DFT results

Calculations on TaVCo2Ni2Si6 [Pm] (1 + 1 superlattice) with SevenNet-l3i5 (machine-learned potential) yield a volume of 13.7 Å³/atom.

With PET-OMAD-S (machine-learned potential), we obtain for orthorhombic Mo2PSi [Pmc21, orthorhombic] (superlattice with a 1 + 1 repeat) a volume of 14.4 Å³/atom.